Within r2SCAN, Pr2AlGe6 (space group C2/m) is found to have an electrons per atom (filled shells, Ge 4p) of 2.7 and a band centre from the Fermi level (filled shells, Ge 4p) of -3.46 eV.

Within r2SCAN+rVV10, Cs5TcO4F2 (space group Amm2) is found to have an electrons per atom (filled shells, Cs 5p) of 5.9, a band centre from the valence band top (filled shells, Cs 5p) of -9.77 eV, an electrons per atom (filled shells, Tc 4d) of 4.7, a band centre from the valence band top (filled shells, Tc 4d) of -5.01 eV, an electrons per atom (filled shells, O 2p) of 5.0 and a band centre from the valence band top (filled shells, O 2p) of -4.33 eV.

Bi4SnS7 (space group Cm) was studied in r2SCAN+rVV10, where its electrons per atom (filled shells, Bi 6s) equals 2.0, its band centre from the valence band top (filled shells, Bi 6s) equals -10.84 eV, its electrons per atom (filled shells, Bi 6p) equals 2.2, its electrons per atom (filled shells, Sn 5s) equals 1.8, its band centre from the valence band top (filled shells, Sn 5s) equals -5.41 eV and its electrons per atom (filled shells, Sn 5p) equals 1.7.

Within r2SCAN+rVV10, La6Si2AsI3 (space group C2/m) is found to have an electrons per atom (filled shells, As 4s) of 1.4, a band centre from the Fermi level (filled shells, As 4s) of -10.59 eV, an electrons per atom (filled shells, As 4p) of 3.7, a band centre from the Fermi level (filled shells, As 4p) of -2.76 eV, an electrons per atom (filled shells, I 5p) of 5.2 and a band centre from the Fermi level (filled shells, I 5p) of -5.41 eV.

LaHfBi3 (space group Pbcm) was studied in r2SCAN+rVV10, where its electrons per atom (filled shells, La 5d) equals 2.1, its electrons per atom (filled shells, La 4f) equals 0.2, its band centre from the Fermi level (filled shells, La 4f) equals -1.48 eV, its electrons per atom (filled shells, Hf 5d) equals 3.0, its band centre from the Fermi level (filled shells, Hf 5d) equals -2.03 eV and its electrons per atom (filled shells, Bi 6s) equals 1.7.

Na2PbInBr5 (space group Cmc21) was studied in r2SCAN+rVV10, where its electrons per atom (filled shells, Br 4p) equals 5.5 and its band centre from the valence band top (filled shells, Br 4p) equals -1.98 eV.

C14H18N2O4 (space group P-1) was studied in r2SCAN+rVV10, where its electrons per atom (filled shells, N 2p) equals 3.4 and its band centre from the valence band top (filled shells, N 2p) equals -6.74 eV.

Within r2SCAN, La2Co2Rh3B4 (space group Fmmm) is found to have an electrons per atom (filled shells, La 5d) of 2.1, a band centre from the Fermi level (filled shells, La 5d) of -3.31 eV, an electrons per atom (filled shells, La 4f) of 0.2, a band centre from the Fermi level (filled shells, La 4f) of -2.28 eV, an electrons per atom (filled shells, Co 3d) of 7.8 and a band centre from the Fermi level (filled shells, Co 3d) of -2.45 eV.

Within r2SCAN, Ba2Au4In3Sn (space group P-4m2) is found to have an electrons per atom (filled shells, In 5p) of 2.4, a band centre from the Fermi level (filled shells, In 5p) of -2.73 eV, an electrons per atom (filled shells, Sn 5s) of 1.6, a band centre from the Fermi level (filled shells, Sn 5s) of -7.21 eV, an electrons per atom (filled shells, Sn 5p) of 3.0 and a band centre from the Fermi level (filled shells, Sn 5p) of -2.80 eV.

Within r2SCAN, SrAgAuSn2 (space group I-4m2) is found to have an electrons per atom (filled shells, Ag 4d) of 9.8, a band centre from the Fermi level (filled shells, Ag 4d) of -5.14 eV, an electrons per atom (filled shells, Au 5d) of 9.7, a band centre from the Fermi level (filled shells, Au 5d) of -4.80 eV, an electrons per atom (filled shells, Sn 5s) of 1.6 and a band centre from the Fermi level (filled shells, Sn 5s) of -7.55 eV.

Within r2SCAN+U, Mn2Nb3VO12 (space group Pc) is found to have an electrons per atom (filled shells, Mn 3d) of 5.1, a band centre from the valence band top (filled shells, Mn 3d) of -2.36 eV, an electrons per atom (filled shells, Nb 4d) of 2.5, a band centre from the valence band top (filled shells, Nb 4d) of -4.84 eV, an electrons per atom (filled shells, V 3d) of 2.8 and a band centre from the valence band top (filled shells, V 3d) of -4.53 eV.

Within r2SCAN, CaRhP (space group I41md) is found to have an electrons per atom (filled shells, Rh 4d) of 8.6, a band centre from the Fermi level (filled shells, Rh 4d) of -2.76 eV, an electrons per atom (filled shells, P 3p) of 4.0 and a band centre from the Fermi level (filled shells, P 3p) of -3.80 eV.

C9H10CuN6O (space group P-1) was studied in r2SCAN+rVV10, where its electrons per atom (filled shells, Cu 3d) equals 9.3, its band centre from the valence band top (filled shells, Cu 3d) equals -2.49 eV, its electrons per atom (filled shells, C 2p) equals 2.7, its band centre from the valence band top (filled shells, C 2p) equals -5.53 eV, its electrons per atom (filled shells, O 2p) equals 4.7 and its band centre from the valence band top (filled shells, O 2p) equals -4.23 eV.

NiCoAsO6 (space group P-31c) was studied in r2SCAN+U, where its electrons per atom (filled shells, Ni 3d) equals 8.1, its band centre from the Fermi level (filled shells, Ni 3d) equals -2.96 eV, its electrons per atom (filled shells, Co 3d) equals 6.9, its band centre from the Fermi level (filled shells, Co 3d) equals -3.79 eV, its electrons per atom (filled shells, As 4s) equals 0.6 and its band centre from the Fermi level (filled shells, As 4s) equals -9.69 eV.

Zr2(PO4)2(SO4) (space group Pc) was studied in r2SCAN, where its electrons per atom (filled shells, O 2p) equals 4.9 and its band centre from the valence band top (filled shells, O 2p) equals -2.80 eV.

TiV2Ni (space group P4mm) was studied in r2SCAN, where its electrons per atom (filled shells, Ti 3d) equals 3.0, its band centre from the Fermi level (filled shells, Ti 3d) equals -1.73 eV, its electrons per atom (filled shells, V 3d) equals 4.0, its band centre from the Fermi level (filled shells, V 3d) equals -1.63 eV, its electrons per atom (filled shells, Ni 3d) equals 8.8 and its band centre from the Fermi level (filled shells, Ni 3d) equals -2.47 eV.

Within r2SCAN+rVV10, AgPH2Se2 (space group C2/m) is found to have an electrons per atom (filled shells, Ag 4d) of 9.9, a band centre from the valence band top (filled shells, Ag 4d) of -3.26 eV, an electrons per atom (filled shells, P 3p) of 3.0, an electrons per atom (filled shells, H 1s) of 0.9, a band centre from the valence band top (filled shells, H 1s) of -6.68 eV and an electrons per atom (filled shells, Se 4p) of 4.6.

Rb2PbPuO6 (space group R-3m) was studied in r2SCAN, where its electrons per atom (filled shells, Rb 4p) equals 5.9, its band centre from the valence band top (filled shells, Rb 4p) equals -9.21 eV, its electrons per atom (filled shells, Pb 6s) equals 1.4, its band centre from the valence band top (filled shells, Pb 6s) equals -6.42 eV, its electrons per atom (filled shells, Pb 6p) equals 0.9 and its band centre from the valence band top (filled shells, Pb 6p) equals -3.72 eV.

Within r2SCAN, Nb12Ga3Ge (space group Pmmm) is found to have an electrons per atom (filled shells, Ge 4s) of 1.2, a band centre from the Fermi level (filled shells, Ge 4s) of -9.39 eV, an electrons per atom (filled shells, Ge 4p) of 2.9 and a band centre from the Fermi level (filled shells, Ge 4p) of -3.44 eV.

AlTe (space group C2/m) was studied in r2SCAN+rVV10, where its electrons per atom (filled shells, Al 3p) equals 1.9, its electrons per atom (filled shells, Te 5s) equals 1.7, its band centre from the valence band top (filled shells, Te 5s) equals -11.13 eV, its electrons per atom (filled shells, Te 5p) equals 4.3 and its band centre from the valence band top (filled shells, Te 5p) equals -2.68 eV.

Within r2SCAN, Zr2SbP (space group P63/mmc) is found to have an electrons per atom (filled shells, P 3p) of 3.7 and a band centre from the Fermi level (filled shells, P 3p) of -4.08 eV.

Gd2CuSi3 (space group Fmmm) was studied in r2SCAN, where its electrons per atom (filled shells, Gd 5d) equals 2.3, its band centre from the Fermi level (filled shells, Gd 5d) equals -2.58 eV, its electrons per atom (filled shells, Gd 4f) equals 7.0, its band centre from the Fermi level (filled shells, Gd 4f) equals -5.34 eV, its electrons per atom (filled shells, Cu 3d) equals 9.7 and its band centre from the Fermi level (filled shells, Cu 3d) equals -4.00 eV.

Within r2SCAN+rVV10, Tl2Bi8S13 (space group C2/m) is found to have an electrons per atom (filled shells, Tl 6s) of 1.9, a band centre from the valence band top (filled shells, Tl 6s) of -4.14 eV, an electrons per atom (filled shells, Tl 6p) of 0.9, an electrons per atom (filled shells, Bi 6s) of 2.0, a band centre from the valence band top (filled shells, Bi 6s) of -10.03 eV and an electrons per atom (filled shells, Bi 6p) of 2.2.

Within r2SCAN+rVV10, MoO2Cl2 (space group Pmm2) is found to have an electrons per atom (filled shells, Mo 4d) of 3.5, a band centre from the valence band top (filled shells, Mo 4d) of -4.15 eV, an electrons per atom (filled shells, O 2p) of 4.6, a band centre from the valence band top (filled shells, O 2p) of -3.23 eV, an electrons per atom (filled shells, Cl 3p) of 5.3 and a band centre from the valence band top (filled shells, Cl 3p) of -1.14 eV.

Ca2CuAuP2 (space group P-6m2) was studied in r2SCAN, where its electrons per atom (filled shells, Cu 3d) equals 9.8, its band centre from the Fermi level (filled shells, Cu 3d) equals -3.85 eV, its electrons per atom (filled shells, Au 5d) equals 9.5, its band centre from the Fermi level (filled shells, Au 5d) equals -6.17 eV, its electrons per atom (filled shells, P 3p) equals 4.6 and its band centre from the Fermi level (filled shells, P 3p) equals -3.90 eV.

YNi2Al2 (space group P4/nmm) was studied in r2SCAN, where its electrons per atom (filled shells, Y 4d) equals 2.1, its band centre from the Fermi level (filled shells, Y 4d) equals -2.40 eV, its electrons per atom (filled shells, Ni 3d) equals 8.9, its band centre from the Fermi level (filled shells, Ni 3d) equals -2.02 eV, its electrons per atom (filled shells, Al 3p) equals 2.4 and its band centre from the Fermi level (filled shells, Al 3p) equals -2.87 eV.

Within r2SCAN, Ta4Ga2CN (space group P-3m1) is found to have an electrons per atom (filled shells, Ta 5d) of 3.7, a band centre from the Fermi level (filled shells, Ta 5d) of -3.46 eV, an electrons per atom (filled shells, Ga 4s) of 1.1, a band centre from the Fermi level (filled shells, Ga 4s) of -7.11 eV, an electrons per atom (filled shells, Ga 4p) of 2.2 and a band centre from the Fermi level (filled shells, Ga 4p) of -3.85 eV.

Within r2SCAN, SmMn2Si2 (space group I4/mmm) is found to have an electrons per atom (filled shells, Sm 5d) of 2.3, a band centre from the Fermi level (filled shells, Sm 5d) of -2.98 eV, an electrons per atom (filled shells, Mn 3d) of 5.7, a band centre from the Fermi level (filled shells, Mn 3d) of -3.13 eV, an electrons per atom (filled shells, Si 3p) of 3.2 and a band centre from the Fermi level (filled shells, Si 3p) of -3.43 eV.

PbBiFeTiO6 (space group Imm2) was studied in r2SCAN+U, where its electrons per atom (filled shells, Bi 6p) equals 1.3, its band centre from the valence band top (filled shells, Bi 6p) equals -3.97 eV, its electrons per atom (filled shells, Fe 3d) equals 5.7, its band centre from the valence band top (filled shells, Fe 3d) equals -5.69 eV, its electrons per atom (filled shells, Ti 3d) equals 1.9 and its band centre from the valence band top (filled shells, Ti 3d) equals -3.59 eV.

C12H20N6O8S2Zn (space group C2/m) was studied in r2SCAN+rVV10, where its electrons per atom (filled shells, Zn 3d) equals 10, its band centre from the valence band top (filled shells, Zn 3d) equals -4.33 eV, its electrons per atom (filled shells, C 2p) equals 2.6, its band centre from the valence band top (filled shells, C 2p) equals -5.38 eV, its electrons per atom (filled shells, O 2p) equals 4.8 and its band centre from the valence band top (filled shells, O 2p) equals -3.98 eV.

Pd5GaSb (space group P4/mmm) was studied in r2SCAN, where its electrons per atom (filled shells, Pd 4d) equals 9.3, its band centre from the Fermi level (filled shells, Pd 4d) equals -3.11 eV, its electrons per atom (filled shells, Ga 4s) equals 1.2, its band centre from the Fermi level (filled shells, Ga 4s) equals -6.69 eV, its electrons per atom (filled shells, Ga 4p) equals 2.0 and its band centre from the Fermi level (filled shells, Ga 4p) equals -4.06 eV.

Mg2RuH4 (space group Cmcm) was studied in r2SCAN, where its electrons per atom (filled shells, Ru 4d) equals 7.9, its band centre from the valence band top (filled shells, Ru 4d) equals -2.39 eV, its electrons per atom (filled shells, H 1s) equals 1.3 and its band centre from the valence band top (filled shells, H 1s) equals -5.20 eV.